We ran DFT-r2SCAN on Ca8 Fe3 N8 in C2/m and found that its bandwidth of hyperbolic dispersion is 0.00 eV, its CIELAB chroma C*ab is 10, its L* colour parameter is 55, its color coordinate a* is 0.00, its b* is -10 and its total solar absorptance of a smooth, flat surface is 76 %.
When Al3 Ca2 Ge1 in R-3m is calculated with DFT-r2SCAN, the bandwidth of hyperbolic dispersion is 0.00 eV, the CIELAB chroma C*ab is 4, the L* colour parameter is 81, the color coordinate a* is 1, the b* is 4 and the lowest of the three principal plasma energies is 4.70 eV.
We ran DFT-r2SCAN on LiMgZr in P4/nmm and found that its bandwidth of hyperbolic dispersion is 0.00 eV, its CIELAB chroma C*ab is 8, its L* colour parameter is 83.2, its color coordinate a* is 1, its b* is 8 and its lowest of the three principal plasma energies is 2.73 eV.
When ZrRhCu in Cmcm is calculated with DFT-r2SCAN, the bandwidth of hyperbolic dispersion is 0.00 eV, the CIELAB chroma C*ab is 2, the L* colour parameter is 78, the color coordinate a* is 1, the b* is 1 and the lowest of the three principal plasma energies is 3.65 eV.